First-principles data

formula	space group	case	lab value	theory	result
CdNiZn	Imma, #74	-	-	r2SCAN+rVV10	density 9.18 g/cm³; energy above competing phases 58 meV/atom; cohesive energy 2.76 eV/atom; states at Fermi level 0.40 per eV per atom
CrNbN	P4/nmm	-	-	DFT (PBEsol)	density 8.07 g/cm³; energy above competing phases -8 meV/atom; states at Fermi level 0.38 per eV per atom
AgBi2S6Ta	Pmc21, #26	-	-	r2SCAN+rVV10	density 6.47 g/cm³; cohesive energy 4.07 eV/atom
Si2VW	Immm, #71	-	-	r2SCAN meta-GGA	density 8.91 g/cm³; energy above competing phases 274 meV/atom; cohesive energy 5.65 eV/atom; states at Fermi level 0.66 per eV per atom
VO2	Pmma	-	VO2 (P21/c): density 4.68 g/cm³	r2SCAN+U	density 4.66 g/cm³; energy above competing phases 8 meV/atom
AgF2	Cmce, #64	-	AgF2 (Pbca): density 5.942 g/cm³ (293 K)	r2SCAN meta-GGA	density 5.79 g/cm³; energy above competing phases -63 meV/atom; cohesive energy 2.87 eV/atom
AlCaHfLaO6	P21, #4	-	-	r2SCAN meta-GGA	density 6.70 g/cm³; energy above competing phases 40 meV/atom; cohesive energy 6.90 eV/atom
AgOPt3	C2/m, #12	-	-	r2SCAN meta-GGA	density 15.92 g/cm³; energy above competing phases 50 meV/atom; states at Fermi level 0.75 per eV per atom
O2Pd	P-3m1, #164	-	O2Pd (rutile, P42/mnm): density 7.44 g/cm³ (powder, pycnometric)	r2SCAN meta-GGA	density 6.49 g/cm³; cohesive energy 3.69 eV/atom
Ba2HfNbTe6	P21/m, #11	-	-	r2SCAN+rVV10	density 6.70 g/cm³; energy above competing phases 60 meV/atom; cohesive energy 4.54 eV/atom; states at Fermi level 0.21 per eV per atom
O6Se2Si	P63mc, #186	-	-	r2SCAN meta-GGA	density 3.88 g/cm³; energy above competing phases 208 meV/atom; cohesive energy 4.24 eV/atom
Ca3Cu2Ru	P21/m, #11	-	-	r2SCAN meta-GGA	density 3.82 g/cm³; energy above competing phases 80 meV/atom; cohesive energy 3.39 eV/atom; states at Fermi level 0.61 per eV per atom
zinc-blende MgSe	-	-	MgSe (cubic): density 4.2 g/cm³; MgSe (phase not stated): cohesive energy 662 kJ/mol (heats of formation)	r2SCAN meta-GGA	density 3.26 g/cm³; energy above competing phases 5 meV/atom; cohesive energy 3.59 eV/atom
Mn3Te4	Cmmm, #65	-	-	r2SCAN meta-GGA	density 6.03 g/cm³; cohesive energy 3.15 eV/atom; states at Fermi level 0.327 per eV per atom
Mg3O5Te	P21/m, #11	-	-	r2SCAN+rVV10	density 4.49 g/cm³; energy above competing phases 57 meV/atom; cohesive energy 4.85 eV/atom
AlMgS4Sc	P4122, #91	non-spin-polarized	-	r2SCAN+rVV10	density 2.69 g/cm³; cohesive energy 4.87 eV/atom
Ba3IrO6	P63/mmc, #194	-	-	r2SCAN meta-GGA	density 6.46 g/cm³; cohesive energy 5.19 eV/atom
GaHfO5Sc	P-1, #2	-	-	r2SCAN meta-GGA	density 6.08 g/cm³; energy above competing phases 31 meV/atom; cohesive energy 6.68 eV/atom
AgHg2Pu5	P2/m, #10	-	-	r2SCAN meta-GGA	density 13.56 g/cm³; energy above competing phases 45 meV/atom; cohesive energy 2.67 eV/atom; states at Fermi level 1.28 per eV per atom
Co2HfO6	P-31m, #162	-	-	r2SCAN meta-GGA	density 7.35 g/cm³; energy above competing phases 86 meV/atom; cohesive energy 5.58 eV/atom; states at Fermi level 0.26 per eV per atom
CaO2Si	P21, #4	-	-	r2SCAN meta-GGA	density 2.83 g/cm³; energy above competing phases 73 meV/atom; cohesive energy 5.95 eV/atom
FeScSe3	I41/amd, #141	-	-	r2SCAN+rVV10	density 4.80 g/cm³; energy above competing phases 80 meV/atom; cohesive energy 4.54 eV/atom; states at Fermi level 0.05 per eV per atom
FNi16O31	P3m1, #156	-	-	r2SCAN meta-GGA	density 4.90 g/cm³; cohesive energy 4.31 eV/atom
Bi2CaS6Zr	C2, #5	-	-	r2SCAN meta-GGA	density 4.62 g/cm³; energy above competing phases 26 meV/atom; cohesive energy 4.23 eV/atom
ScTa3	Fm-3m, #225	-	-	r2SCAN meta-GGA	density 12.91 g/cm³; energy above competing phases 236 meV/atom; cohesive energy 6.75 eV/atom; states at Fermi level 1.38 per eV per atom
AuBiZn2	P4/nmm, #129	-	-	r2SCAN+rVV10	density 10.73 g/cm³; cohesive energy 2.46 eV/atom; states at Fermi level 0.292 per eV per atom
O8V5	Cc, #9	-	-	r2SCAN+U	density 4.60 g/cm³; energy above competing phases 32 meV/atom
BaFeInO4	Pc, #7	-	-	r2SCAN+U	density 6.12 g/cm³
Cs2Ge4Mg	Imm2, #44	-	-	r2SCAN meta-GGA	density 3.35 g/cm³; energy above competing phases 78 meV/atom; cohesive energy 2.86 eV/atom
AsNiZn	F-43m, #216	-	-	r2SCAN+rVV10	density 7.56 g/cm³; cohesive energy 3.48 eV/atom; states at Fermi level 0.443 per eV per atom
CrNb2O3	P4/mmm, #123	-	-	r2SCAN meta-GGA	density 6.74 g/cm³; energy above competing phases 107 meV/atom; cohesive energy 6.19 eV/atom; states at Fermi level 0.27 per eV per atom
B9Bi2S9	P-3m1, #164	-	-	r2SCAN+rVV10	density 3.86 g/cm³; energy above competing phases 31 meV/atom; cohesive energy 4.89 eV/atom